Calculated properties

formula, symmetry, system, theory, remark, result
CdSnAsP, I212121, neutral Cd vacancy defect (Vac_{Cd}), r2SCAN+rVV10, -, change in net spin moment caused by a single vacancy 0.00 μB
stannite-type CuZn2GaSe4, -, -, a search for surface states (r2SCAN), may differ on a face or cut of like energy, calculated intrusion of empty surface bands into the bulk gap 0.00 eV; calculated extension of filled surface states into the gap from the valence band edge 0.00 eV; calculated total in-gap energy width of surface states 0.00 eV
Zr6C2N, P42/mnm, neutral N vacancy defect (Vac_{N}), r2SCAN, -, change in net spin moment caused by a single vacancy 0.00 μB
YCo2Ge2, I4/mmm, (001) surface, r2SCAN, -, surface energy σ 1.4 J m-2